With r2SCAN meta-GGA, we obtain for ZnIr3Np2 (#166) a reflectance at 450 nm of 54 %, a reflectance at 550 nm of 55 %, a reflectance at 633 nm of 59 % and a reflectance at 650 nm of 60 %. Calculations on In4PtSr (#63) with r2SCAN meta-GGA yield a reflectance at 450 nm of 62 %, a reflectance at 550 nm of 66 %, a reflectance at 633 nm of 70 % and a reflectance at 650 nm of 69 %. With r2SCAN meta-GGA, we obtain for CuPd3Sr2Sb4 (#115) a reflectance at 450 nm of 30 %, a reflectance at 550 nm of 35 %, a reflectance at 633 nm of 55 % and a reflectance at 650 nm of 57 %. With r2SCAN meta-GGA, we obtain for MoVNb6 (#139) a reflectance at 450 nm of 57 %, a reflectance at 550 nm of 57 %, a reflectance at 633 nm of 59 % and a reflectance at 650 nm of 59 %. With r2SCAN meta-GGA, we obtain for Pt3AgB (P-6m2) a reflectance at 450 nm of 48 %, a reflectance at 550 nm of 59 %, a reflectance at 633 nm of 64 % and a reflectance at 650 nm of 65 %. With r2SCAN meta-GGA, we obtain for TaRuGa (P-62m) a reflectance at 450 nm of 54 %, a reflectance at 550 nm of 59 %, a reflectance at 633 nm of 56 % and a reflectance at 650 nm of 56 %. Calculations on Cu3PtY2Ge4 (#115) with r2SCAN meta-GGA yield a reflectance at 450 nm of 53 %, a reflectance at 550 nm of 51 %, a reflectance at 633 nm of 55 % and a reflectance at 650 nm of 56 %. Calculations on RhNb (#123) with r2SCAN meta-GGA yield a reflectance at 450 nm of 62 %, a reflectance at 550 nm of 65 %, a reflectance at 633 nm of 61 % and a reflectance at 650 nm of 60 %. Calculations on PdRh2Y4 (#166) with r2SCAN meta-GGA yield a reflectance at 450 nm of 40 %, a reflectance at 550 nm of 52 %, a reflectance at 633 nm of 56 % and a reflectance at 650 nm of 56 %. With r2SCAN meta-GGA, we obtain for Al2RuMn (#123) a reflectance at 450 nm of 53 %, a reflectance at 550 nm of 51 %, a reflectance at 633 nm of 49 % and a reflectance at 650 nm of 49 %. Calculations on InAu3Ag4Ba2 (#115) with r2SCAN meta-GGA yield a reflectance at 450 nm of 50 %, a reflectance at 550 nm of 60 %, a reflectance at 633 nm of 70 % and a reflectance at 650 nm of 71 %. With r2SCAN meta-GGA, we obtain for Ni3Fe (#123) a reflectance at 450 nm of 65 %, a reflectance at 550 nm of 66 %, a reflectance at 633 nm of 64 % and a reflectance at 650 nm of 64 %. With r2SCAN meta-GGA, we obtain for Au4PdIr3La8 (#166) a reflectance at 450 nm of 34 %, a reflectance at 550 nm of 49 %, a reflectance at 633 nm of 71 % and a reflectance at 650 nm of 71 %. With r2SCAN meta-GGA, we obtain for Al3BaGe (#107) a reflectance at 450 nm of 59 %, a reflectance at 550 nm of 57 %, a reflectance at 633 nm of 57 % and a reflectance at 650 nm of 57 %. Calculations on ZnPdCa4 (#123) with r2SCAN meta-GGA yield a reflectance at 450 nm of 44 %, a reflectance at 550 nm of 69 %, a reflectance at 633 nm of 72 % and a reflectance at 650 nm of 72 %. With r2SCAN meta-GGA, we obtain for Al2Mg4La3 (#12) a reflectance at 450 nm of 58 %, a reflectance at 550 nm of 62 %, a reflectance at 633 nm of 61 % and a reflectance at 650 nm of 61 %. With r2SCAN meta-GGA, we obtain for Rh5TiMg4 (#123) a reflectance at 450 nm of 48 %, a reflectance at 550 nm of 50 %, a reflectance at 633 nm of 53 % and a reflectance at 650 nm of 54 %. Calculations on Ga3InRh4Ca2 (#115) with r2SCAN meta-GGA yield a reflectance at 450 nm of 54 %, a reflectance at 550 nm of 60 %, a reflectance at 633 nm of 62 % and a reflectance at 650 nm of 62 %. Calculations on Pt4Rh5 (#139) with r2SCAN meta-GGA yield a reflectance at 450 nm of 76 %, a reflectance at 550 nm of 80 %, a reflectance at 633 nm of 81 % and a reflectance at 650 nm of 81 %. Calculations on Pd15P2 (#148) with r2SCAN meta-GGA yield a reflectance at 450 nm of 56 %, a reflectance at 550 nm of 61 %, a reflectance at 633 nm of 65 % and a reflectance at 650 nm of 65 %. Calculations on Ga2Zn8Ag (#12) with r2SCAN meta-GGA yield a reflectance at 450 nm of 78 %, a reflectance at 550 nm of 81 %, a reflectance at 633 nm of 82 % and a reflectance at 650 nm of 82 %. Calculations on PdBaSb (#187) with r2SCAN+rVV10 yield a reflectance at 450 nm of 35 %, a reflectance at 550 nm of 51 %, a reflectance at 633 nm of 52 % and a reflectance at 650 nm of 50 %. Calculations on CrW4Nb (#123) with r2SCAN meta-GGA yield a reflectance at 450 nm of 57 %, a reflectance at 550 nm of 58 %, a reflectance at 633 nm of 58 % and a reflectance at 650 nm of 58 %. Calculations on Ca2Ag17 (R-3m) with r2SCAN meta-GGA yield a reflectance at 450 nm of 82 %, a reflectance at 550 nm of 88 %, a reflectance at 633 nm of 90 % and a reflectance at 650 nm of 90 %.